Simulation summary

We ran hybrid DFT (HSE06) on Ge2Si [P-62m] and found that its DOS near EF (about ±0.2 eV) is 0.411 states/eV per atom.
When Sn2O3 [P21/c] (-1.5% biaxial strain in the (001) plane) is calculated with PET-OMAD-S (machine-learned potential), the strain energy per atom is 3.657 meV/atom and the mean in-plane stress (negative in compression) is -2.873 GPa.
We ran DFT-PBEsol on TiMoC2 [R3m] and found that its V/N is 10.1 Å^3/atom.
We ran r²SCAN0 on Al6AsP2Sb3 [P3m1] and found that its calculated lowest direct bandgap is 1.984 eV.
When Mn3Pt [P6_3/mmc] (cell parameters taken from Mn3Pb) is calculated with r²SCAN+rVV10, the magnetic moment per atom is 3.24 μB/atom.
We ran DFT-PBEsol on Ruddlesden-Popper dibarium stannate [I4/mmm] (+1.5% uniaxial strain parallel to [100]) (remark: without LO-TO splitting) and found that its maximum zone-center phonon frequency (no LO-TO splitting) is 612 cm⁻¹.
We ran hybrid DFT (HSE06) on AlN2Y [P3m1] (-3% uniaxial strain parallel to [1-100]) and found that its calculated lowest direct bandgap is 3.670 eV.
When ordered Mg0.25Zn0.75Se [P-43m] is calculated with r²SCAN+D4, the hole effective mass (harmonic mean over directions) is 0.341 m_e.